Within r2SCAN+rVV10, TiSnSe<sub>2</sub>Te<sub>2</sub> in P3m1 (at p = 1.5 GPa) is found to have a volume of 26 Å3/atom. Within SevenNet-l3i5 (machine-learned potential), Co<sub>7</sub>Al intermetallic in Fm-3m ((001) in-plane biaxial strain of +1.6%) is found to have a volume of 11 Å3/atom. Within HSE06+D3, C<sub>3</sub>H<sub>5</sub>ClN<sub>2</sub>Se in P2<sub>1</sub>/c is found to have a volume of 13 Å3/atom. Ag2TeBr6 in R-3 (R-3 order with 67% unlike pairs) was studied in r2SCAN+D3(BJ), where its volume equals 29 Å3/atom. HfRh<sub>4</sub>Cu<sub>2</sub>Si (hafnium rhodium copper silicide) in P4/mmm was studied in HSE06, where its volume equals 14 Å3/atom. Within PET-MAD-S 1.6 (machine-learned potential), Na<sub>5</sub>H<sub>4</sub>F in R-3m is found to have a volume of 13 Å3/atom. Within GGA-PBEsol, NbTaCN in R-3m is found to have a volume of 11 Å3/atom. Within mBEEF, La<sub>6</sub>C<sub>2</sub>SnSb in Fm-3m is found to have a volume of 28 Å3/atom. Within r²SCAN, Ba<sub>2</sub>PtFeZn<sub>6</sub> intermetallic in Fm-3m is found to have a volume of 22 Å3/atom. Within WC, Sr2MgTe3 in P-3m1 is found to have a volume of 33 Å3/atom. Within PET-MAD-S 1.6 (machine-learned potential), Bi3SbS3 in P21/m (-2% biaxial strain in the (100) plane) is found to have a volume of 30 Å3/atom. BaCs<sub>2</sub>Ge<sub>2</sub>Te<sub>4</sub> in C2/m was studied in HSE06, where its volume equals 41 Å3/atom.